Simulation summary

| Crystal | Symmetry | Functional | ΔH$_{f}$ [eV/atom] |
|---|---|---|---|
| tetragonal In$_{3}$NiSc$_{4}$ | P4/mmm, tetragonal | r²SCAN | -0.5 |
| trigonal BaCl$_{9}$Cs$_{3}$Pb$_{2}$ | P-3m1, trigonal | r2SCAN+rVV10 | -2.1 |